NaLuHf2O6 (space group Pmm2); GGA-PBEsol; electron effective mass: 0.43 mₑ
trigonal Hg2Cd4SSe5 (space group P3m1), +1.6% (11-20) biaxial strain; PBE+D3(BJ); E_strained − E_unstrained: 2.527 meV atom⁻¹; average in-plane normal stress (+ tensile, − compressive): 1.016 GPa
monoclinic Pd2TiZrSi4 (space group Pm), -1% (100) biaxial strain; PET-OMAD-S (machine-learned potential); volume: 15.3 A^3/atom
rhombohedral Cu2Ni2Co (space group R3m), P = 5 GPa; GGA-PBEsol; change in cell volume: -2.289 %
VPt2Se6 (space group P-3m1); LDA; density of states within about 0.2 eV of the Fermi energy: 0.399 states/eV per atom; spin polarization near the Fermi level: 68.61 %; largest local spin magnetic moment μ_spin: 1.323 μ_B
monoclinic VTaO5 (space group Pm), P = 9 GPa; LDA; longest O bond length in the first coordination shell: 2.045 Å; change in cell volume: -8.613 %
Mn2AgAl (space group P4/mmm), spins alternating (110) planes; LDA; net magnetization: 0.00 Bohr magnetons per atom
In2CS (space group R3m); vdW-DF2; B_0: 47 GPa
tetragonal ordered Hf0.2Zr0.8O2 (space group I4/m); GGA-PBE; C33: 526.0 GPa; C44: 62.05 GPa
GaNbC2 (space group P63mc); SevenNet-l3i5 (machine-learned potential); B_0: 211 GPa
tetragonal PbTiO3 (space group P4mm), +1.2% biaxial strain in the (100) plane; GW (G0W0@PBE) (remark: doubtful: the step to a band edge, which was taken from another method's bands, may not hold here); calculated energy band gap: 3.61 eV
Sr3HfVO7 (space group I4mm); r²SCAN; density of states within about 0.4 eV of the Fermi energy: 0.159 states/eV per atom; spin polarization near the Fermi level: 99.62 %; largest local spin magnetic moment μ_spin: 0.967 μ_B
orthorhombic Co2Fe2Mn (space group Fmmm), +0.75% (001) biaxial strain; MACE-MPA-0 (machine-learned potential) (remark: doubtful: it relaxed to a cell whose proportions differ from the given one's by over 8%); volume: 11.5 A^3/atom
Co2FeAl (space group Fm-3m), +0.5% uniaxial strain along [001]; GGA-PBE; crystal density: 7.148 g/cc; average nearest-neighbor distance: 2.474 Å; smallest first-neighbour distance of cobalt: 2.474 Å; longest Co bond length in the first coordination shell: 2.474 Å; mean lateral strain ε_lat: -0.184 %
L21 AlRu2Nb; rSCAN; E_form: -0.73 eV/atom
NiCu2O4 (space group I41/a); GGA-PBE; density of states within about 0.4 eV of the Fermi energy: 0.540 states/eV per atom